DFT results

When orthorhombic Ga3InN4 (space group #31) is calculated with a search for surface states (r2SCAN+rVV10) (remark: may differ on a face or cut of like energy), the computed extent of unoccupied surface states into the band gap is 0.18 eV, the computed extent of occupied surface states into the band gap is 0.09 eV and the computed energy range of the band gap covered by surface states is 0.27 eV.
We ran a search for surface states (r2SCAN) on monoclinic CuGaSTe (space group #9) (remark: may differ on a face or cut of like energy) and found that its computed extent of unoccupied surface states into the band gap is 0.00 eV, its computed extent of occupied surface states into the band gap is 0.00 eV and its computed energy range of the band gap covered by surface states is 0.00 eV.
We ran a search for surface states (r2SCAN) on monoclinic BaGeMg3N4 (space group #8) (remark: a learned potential puts a cut that couldn't be used 0.33 J/m² lower) and found that its computed extent of unoccupied surface states into the band gap is 0.35 eV and its computed extent of occupied surface states into the band gap is 0.30 eV.
We ran a search for surface states (r2SCAN+rVV10) on triclinic CuGe4Ho2O12 (space group #2) (remark: may differ on a face or cut of like energy; 4f levels left out) and found that its computed extent of unoccupied surface states into the band gap is 0.12 eV, its computed extent of occupied surface states into the band gap is 0.00 eV and its computed energy range of the band gap covered by surface states is 0.12 eV.
When orthorhombic HgMg3O4 (space group #31) is calculated with a search for surface states (r2SCAN), the computed extent of unoccupied surface states into the band gap is 0.00 eV, the computed extent of occupied surface states into the band gap is 0.11 eV and the computed energy range of the band gap covered by surface states is 0.11 eV.
We ran a search for surface states (r2SCAN) on orthorhombic GaInN2 (space group #26) (remark: may differ on a face or cut of like energy) and found that its computed extent of unoccupied surface states into the band gap is 0.00 eV, its computed extent of occupied surface states into the band gap is 0.02 eV and its computed energy range of the band gap covered by surface states is 0.03 eV.
We ran a search for surface states (r2SCAN) on rhombohedral AlAsCdSe (space group #160) and found that its computed extent of unoccupied surface states into the band gap is 0.00 eV, its computed extent of occupied surface states into the band gap is 0.00 eV and its computed energy range of the band gap covered by surface states is 0.00 eV.
When orthorhombic CuLaSe3Sr (space group #62) is calculated with a search for surface states (r2SCAN) (remark: may differ on a face or cut of like energy), the computed extent of unoccupied surface states into the band gap is 0.08 eV, the computed extent of occupied surface states into the band gap is 0.16 eV and the computed energy range of the band gap covered by surface states is 0.24 eV.
We ran a search for surface states (r2SCAN+rVV10) on rhombohedral CdInSbTe (space group #160) (remark: may differ on a face or cut of like energy; a narrow gap among heavy atoms, without spin-orbit coupling) and found that its computed extent of unoccupied surface states into the band gap is 0.00 eV, its computed extent of occupied surface states into the band gap is 0.01 eV and its computed energy range of the band gap covered by surface states is 0.01 eV.
When zinc-blende beryllium polonide (space group #216) is calculated with a search for surface states (r2SCAN), the computed extent of unoccupied surface states into the band gap is 0.33 eV, the computed extent of occupied surface states into the band gap is 0.00 eV and the computed energy range of the band gap covered by surface states is 0.33 eV.
When rhombohedral AgAsO3 (space group #148) is calculated with a search for surface states (r2SCAN+rVV10) (remark: may differ on a face or cut of like energy), the computed extent of unoccupied surface states into the band gap is 0.00 eV, the computed extent of occupied surface states into the band gap is 0.00 eV and the computed energy range of the band gap covered by surface states is 0.00 eV.
We ran a search for surface states (r2SCAN+rVV10) on Cu2CdSiSe4 (space group Pmn21) and found that its computed extent of unoccupied surface states into the band gap is 0.00 eV, its computed extent of occupied surface states into the band gap is 0.00 eV and its computed energy range of the band gap covered by surface states is 0.00 eV.